potassium tantalate (space group Pm3̄m), [111] axis strained uniaxially by -3% by DFT-PBE (remark: doubtful) => lowest optical phonon at the zone centre (negative if imaginary) 15.86 cm⁻¹
Zr₂AgNi (space group P4/mmm) by EAM (force field) (remark: doubtful: it relaxed to a cell whose proportions differ from the given one's by over 8%) => lowest optical phonon at the zone centre (negative if imaginary) 105.2 cm⁻¹
RbYCdN₂ (space group P4̄m2) by PET-MAD-S 1.6 (machine-learned potential) => lowest optical phonon at the zone centre (negative if imaginary) 48.14 cm⁻¹
BaAlSiH (space group P3m1), biaxially strained by -0.8% in the (0001) plane by PET-MAD-S 1.6 (machine-learned potential) => lowest optical phonon at the zone centre (negative if imaginary) 140.2 cm⁻¹
HfFeCoNi (space group Pmm2) by MACE-MPA-0 (machine-learned potential) => lowest optical phonon at the zone centre (negative if imaginary) 112.4 cm⁻¹
W₂AlN₃ (space group P3m1) by PET-OMAD-S (machine-learned potential) => lowest optical phonon at the zone centre (negative if imaginary) 32.29 cm⁻¹
KAlTe₂ (space group I4/mcm), biaxially strained by -2% in the (001) plane by DFT-PBEsol => lowest optical phonon at the zone centre (negative if imaginary) 62.58 cm⁻¹, mean electronic relative permittivity 6.918, long-wavelength refractive index (mean over directions) 2.630
fluorite-type cobalt disilicide (space group Fm3̄m), at 3 GPa by PET-OMat-S (machine-learned potential) => lowest optical phonon at the zone centre (negative if imaginary) 327.3 cm⁻¹
CuCd (space group Pm-3m), +1.5% biaxial strain in the (001) plane, other dimensions held by optB88-vdW => lowest optical phonon at the zone centre (negative if imaginary) 135.4 cm⁻¹
CaGa₂P₂ (space group P6₃/mmc) by DFT (r2SCAN) => lowest optical phonon at the zone centre (negative if imaginary) 60.84 cm⁻¹
barium hydride fluoride (space group F4̄3m), fixed SrHF cell by DFT-PBEsol => lowest optical phonon at the zone centre (negative if imaginary) 293.6 cm⁻¹, mean electronic relative permittivity 3.251, long-wavelength refractive index (mean over directions) 1.803, birefringence (extraordinary less ordinary index) 0.000
AgO (space group P42/mmc) by DFT (r2SCAN) => lowest optical phonon at the zone centre (negative if imaginary) 115.9 cm⁻¹
NbW₃CN₃ (space group P3m1) by PET-OMat-S (machine-learned potential) => lowest optical phonon at the zone centre (negative if imaginary) 70.97 cm⁻¹
zirconium ditelluride, two-dimensional crystal, biaxial strain ε∥ = -0.75% by PET-OMAD-S (machine-learned potential) => lowest optical phonon at the zone centre (negative if imaginary) 99.34 cm⁻¹
Co6PtNi (space group P-6m2) by SevenNet-l3i5 (machine-learned potential) => lowest optical phonon at the zone centre (negative if imaginary) 44.96 cm⁻¹
B₂NP (space group R3m), biaxially strained by -2.4% in the (0001) plane by PET-OMAD-S (machine-learned potential) => lowest optical phonon at the zone centre (negative if imaginary) 280.5 cm⁻¹
TaNbBi₂ (space group Imm2) by PET-OMAD-S (machine-learned potential) => lowest optical phonon at the zone centre (negative if imaginary) 82.50 cm⁻¹
Mn₂HgS₃ (space group P3m1) by MACE-MPA-0 (machine-learned potential) => lowest optical phonon at the zone centre (negative if imaginary) 19.49 cm⁻¹
hcp nickel (space group P6₃/mmc) by DFT (r2SCAN) => lowest optical phonon at the zone centre (negative if imaginary) 110.6 cm⁻¹
ZrSn3S8 (space group R-3m), -0.75% biaxial strain in the (0001) plane by DFT (r2SCAN) => lowest optical phonon at the zone centre (negative if imaginary) 25.58 cm⁻¹
2H-WTe2 (space group P63/mmc) by optB88-vdW => lowest optical phonon at the zone centre (negative if imaginary) 16.40 cm⁻¹
Ba₂HfPbO₆ (space group P4/mmm) by MACE-MPA-0 (machine-learned potential) => lowest optical phonon at the zone centre (negative if imaginary) 68.50 cm⁻¹
LuAg₂ (space group I4/mmm) by DFT-PBE => lowest optical phonon at the zone centre (negative if imaginary) 108.3 cm⁻¹
2H-WSSe (space group P63mc) by PET-MAD-S 1.6+D3(BJ) (machine-learned potential) => lowest optical phonon at the zone centre (negative if imaginary) 25.13 cm⁻¹